Simulation summary

PW91 predicts that a freestanding sheet of WAsBr (+0.5% biaxial strain in its plane) (remark: doubtful) has a density of states within about 0.2 eV of the Fermi level of 0.226 states/eV per atom.
DFT (r2SCAN) predicts that KScF4 (space group I-4m2) has a calculated smallest direct gap of 6.768 eV.
DFT (PBEsol) predicts that Li₂TaNbO₆ (space group R3̄) has an elastic constant C13 of 104.9 GPa, an elastic constant C33 of 285.3 GPa, an elastic constant C44 of 111.3 GPa, a Poisson's ratio (Hill average) of 0.227, a longitudinal speed of sound in a polycrystal of 6.833 km/s and a transverse speed of sound in a polycrystal of 4.062 km/s.
DFT (PBEsol) gives La₃LuO₆ (space group Pm) a volume of 15.2 Å³/atom.
hybrid DFT (HSE06) gives a freestanding sheet of Bi₃SbTe₆ a calculated band gap of 1.33 eV.
EAM (force field) gives Co₄Pd₃Ni (space group Amm2) (-3% biaxial strain in the (001) plane) an energy relative to the unstrained cell of 16.44 meV/atom and a mean in-plane stress, positive in tension of -6.689 GPa.
PBE+D3(BJ) predicts that CoSnH₃ (space group Cmcm) has a formation energy of 0.16 eV/atom.
revTPSS predicts that rock-salt PbSe (-1% biaxial strain in the (001) plane) has an energy relative to the unstrained cell of 2.731 meV/atom and a mean in-plane stress, positive in tension of -1.540 GPa.